- In2Se3S2 (#8): MS-PBEl mean electron mass 0.23 electron masses
- CoAl (#198): r²SCAN+rVV10 energy of formation -0.33 eV per atom [measured: CoAl (Pm-3m): formation enthalpy = -110 kJ/mol, or -0.56 eV/atom]
- MgWO4 (#15), ultrathin sheet, 1-layer slab: vdW-DF-cx electron affinity 4.09 eV
- CaZrIr2 (#123): PBEsol volume 18.4 Å³ per atom
- MgBeZnTe3 (#156), (11-20) surface, 10.6 Å thick film: HSE06 calculated smallest direct gap 2.964 eV
- CsMnBiCl6 (P312), (11-20) surface, 6.8 Å film: HSE06 mean distance to the nearest neighbour 2.537 Å, distance between the film's outermost nuclei 8.190 Å, shortest distance between two atoms 2.327 Å
- LiBa2RuO6 (Fm-3m), Ni substituting for Li, 1 in 4: r2SCAN density of states within about 0.4 eV of the Fermi level 0.366 states/eV per atom, spin polarisation near the Fermi level 79.87 %, net spin moment of the cell 7 μB, largest spin moment on one atom 1.726 μB
- Sc5Sn2Sb (#140), neutral Sc vacancy defect (Vac_Sc) (11-fold site), 32-atom supercell, referenced to the pure elements: r2SCAN defect formation energy 1.51 eV
- TaIr3 (#166), (0001) surface, 11.1 Å thick film: r²SCAN+SOC (remark: doubtful: it includes the strain energy of another functional's geometry) surface energy 2.83 J/m²
- GeSi15 (#146), neutral Si vacancy defect (Vac_Si) (site 6 of 7), simulation box of 32 atoms: LDA density of states within about 0.4 eV of the Fermi level 0.187 states/eV per atom
- YPdTl (#157), Tl-site Au (Au_Tl), 1 out of 9: rev-vdW-DF2 (remark: doubtful: it includes the strain energy of another functional's geometry) substitution energy -0.50 eV
- Fe6Ga2B (#157), neutral Fe vacancy defect (Vac_Fe) (9-fold site), simulation box of 27 atoms: PBEsol density of states within about 0.4 eV of the Fermi level 0.758 states/eV per atom, spin polarisation near the Fermi level -30.93 %, net spin moment of the cell 35 μB, largest spin moment on one atom 2.324 μB
- Sn2BiSb3Te8 (#8), neutral Sn-on-Te antisite (Sn_Te) (site 7 of 8), 42-atom supercell, referenced to the pure elements: LDA (remark: doubtful: it includes the strain energy of another functional's geometry) defect formation energy 1.34 eV
- Fe2Pt (Pnma), neutral B interstitial, 24-atom cell: HISS density of states within about 0.4 eV of the Fermi level 0.249 states/eV per atom, spin polarisation near the Fermi level -15.74 %, net spin moment of the cell 53.32 μB, largest spin moment on one atom 3.382 μB
- chalcopyrite ZnGeAs2, Zn-site Ir (Ir_Zn), 1 out of 8: HSE06 calculated gap between filled and empty levels 0.000 eV
- Sr3Mn2FeO9 (#156), Sr-site Rb (Rb_Sr) (site 2 of 3), 1 out of 9: r2SCAN (remark: doubtful) density of states within about 0.4 eV of the Fermi level 0.221 states/eV per atom